[r2SCAN] MgLa12In3 in P4/mmm, Hf substituting for La (site 2 of 5), 8.33% Hf: density of states within about 0.4 eV of the Fermi level = 1.223 states/eV per atom
[optB88-vdW] Co2FeW in P4/mmm: density of states within about 0.4 eV of the Fermi level = 0.967 states/eV per atom
[MS0] BaIr in P63/mmc: density of states within about 0.4 eV of the Fermi level = 1.139 states/eV per atom
[PBEsol] Ta5Nb2Ni6 in R-3m: density of states within about 0.4 eV of the Fermi level = 0.956 states/eV per atom, shear modulus (Hill average) = 103.6 GPa, Young's modulus (Hill average) = 270.4 GPa, elastic constant C11 = 387.7 GPa, elastic constant C12 = 159.2 GPa, elastic constant C13 = 146.9 GPa
[PBEsol] Rh3Sn in Pm-3m, Zn at the Sn position (ZnSn), 11.1% Zn-doped: density of states within about 0.4 eV of the Fermi level = 1.088 states/eV per atom
[r2SCAN] Al3Co4Ti in I4/mmm, neutral vacancy on the Ti sublattice (VTi), calculated in a cell of 32 atoms: density of states within about 0.4 eV of the Fermi level = 0.364 states/eV per atom, spin polarisation near the Fermi level = 28.86 %, net spin moment of the cell = 1.78 μB, largest spin moment on one atom = 0.532 μB
[MS-B86bl] Mg4Zn3 in P6/mmm, In at the Mg position (InMg) (14-fold site), on 1 of 24 sublattice sites: density of states within about 0.4 eV of the Fermi level = 0.312 states/eV per atom
[mBEEF] Al2Ir2MnNiTi2 in P-4m2, Au at the Ir position (AuIr) (site 1 of 2), on 1 of 8 sublattice sites: density of states within about 0.4 eV of the Fermi level = 0.350 states/eV per atom
[PBEsol] BiCu2La3O8 in P4mm, Co at the Cu position (CoCu) (site 1 of 2), on 1 of 4 sublattice sites: density of states within about 0.4 eV of the Fermi level = 0.224 states/eV per atom, largest spin moment on one atom = 1.889 μB
[r2SCAN] Cd3La in P63/mmc: density of states within about 0.4 eV of the Fermi level = 0.670 states/eV per atom
[HSE06+D3(BJ)] S3Se2TeTi3 in P1: density of states within about 0.4 eV of the Fermi level = 0.140 states/eV per atom
[r²SCAN+D4] Al5As3BN3 in P3m1: density of states within about 0.4 eV of the Fermi level = 0.074 states/eV per atom
[PBEsol] AsNTi2 in P63/mmc: density of states within about 0.4 eV of the Fermi level = 0.395 states/eV per atom
[r2SCAN] Ti7C2N5 in R-3m, P substituting for N (site 3 of 3), 20% P: density of states within about 0.4 eV of the Fermi level = 0.402 states/eV per atom
[PBEsol] Al3Mn2Si2 in Cm, neutral interstitial Si (Si_i), calculated in a cell of 35 atoms (remark: doubtful: a label or description may not fit the structure that was computed): density of states within about 0.4 eV of the Fermi level = 0.348 states/eV per atom, net spin moment of the cell = 0.000 μB, largest spin moment on one atom = 0.000 μB
[LDA] fluorite-type cobalt disilicide in Fm-3m, As at the Co position (AsCo), on 1 of 8 sublattice sites: density of states within about 0.4 eV of the Fermi level = 0.242 states/eV per atom
[OFR2] Hf3Pd4Si4 in Immm: density of states within about 0.4 eV of the Fermi level = 0.320 states/eV per atom
[r2SCAN] CrN6Ti3Zr2 in Amm2, neutral vacancy on the Ti sublattice (VTi) (site 3 of 3), calculated in a cell of 24 atoms: density of states within about 0.4 eV of the Fermi level = 0.302 states/eV per atom, spin polarisation near the Fermi level = 6.32 %, net spin moment of the cell = 5.16 μB, largest spin moment on one atom = 2.736 μB
[HSE06] As2Rh5Y2 in P4/mmm: density of states within about 0.4 eV of the Fermi level = 0.369 states/eV per atom
[vdW-DF3-opt2] Ag2NbPd5 in I4/mmm, Au at the Pd position (AuPd) (next to 4 Ag, 2 Nb and 6 Pd), on 1 of 20 sublattice sites: density of states within about 0.4 eV of the Fermi level = 0.500 states/eV per atom
[r2SCAN] GaOSc3 in P63/mmc, neutral vacancy on the O sublattice (VO), calculated in a cell of 30 atoms: density of states within about 0.4 eV of the Fermi level = 0.850 states/eV per atom
[r²SCAN+SOC] ZrCu5Al7 in C2: density of states within about 0.4 eV of the Fermi level = 0.244 states/eV per atom
[LAK] CaF2-type platinum dialuminide, Zn at the Pt position (ZnPt), 25% Zn-doped: density of states within about 0.4 eV of the Fermi level = 0.339 states/eV per atom
[PBEsol] Ti3Mn8Ga in P3m1, Mg substituting for Ti (next to 12 Mn and 4 Ti), 1 in 9: density of states within about 0.4 eV of the Fermi level = 1.095 states/eV per atom
[r2SCAN] Ag8Ga4Sr in P-1, Li at the Ag position (LiAg) (10-fold site), on 1 of 16 sublattice sites: density of states within about 0.4 eV of the Fermi level = 0.288 states/eV per atom
[PBEsol] N2VZr in P3m1: density of states within about 0.4 eV of the Fermi level = 0.634 states/eV per atom
[r2SCAN] As2MnSc3Zr3 in P31m, Ta at the Zr position (TaZr), on 1 of 9 sublattice sites: density of states within about 0.4 eV of the Fermi level = 0.976 states/eV per atom
[PBEsol] Ruddlesden–Popper O7Sr3V2: density of states within about 0.4 eV of the Fermi level = 0.301 states/eV per atom
[OFR2] Y4IrSi7 in Cmmm, close pair: density of states within about 0.4 eV of the Fermi level = 0.428 states/eV per atom
[SG4] Ge4Ni2SnY4 in P-1, As at the Ge position (AsGe) (8-fold site), on 1 of 12 sublattice sites: density of states within about 0.4 eV of the Fermi level = 0.487 states/eV per atom
[r²SCAN+rVV10] Pd3Ni3Ag2Sn4 in P2/m, neutral Sn vacancy (site 2 of 2), 24-atom cell: density of states within about 0.4 eV of the Fermi level = 0.485 states/eV per atom
[PBEsol] ordered Hf0.875Ti0.125C in R-3m: density of states within about 0.4 eV of the Fermi level = 0.153 states/eV per atom